{"formula": "cubic Mg₃InO", "sg": "Pm3̄m", "xc": "HSE06", "remark": "doubtful: it includes the strain energy of another functional's geometry", "formation enthalpy [eV/atom]": -0.98}
{"formula": "hexagonal Hf₄SbAs₂P", "sg": "P6̄m2", "xc": "PBEsol", "formation enthalpy [eV/atom]": -0.99}
{"formula": "τ4-FeAl₃Si₂", "sg": "Pbcn", "xc": "r2SCAN+rVV10", "formation enthalpy [eV/atom]": -0.16}
{"formula": "monoclinic Sr₂Sn₃O₈", "sg": "C2/m", "xc": "LAK", "formation enthalpy [eV/atom]": -2.44}